Computed values

* Rb3KAu6S5 (space group P31m, No. 157): r2SCAN+rVV10 magnitude of the K quadrupole coupling constant 2.06 MHz, position of the highest-frequency peak in the potassium NQR spectrum 1.03 MHz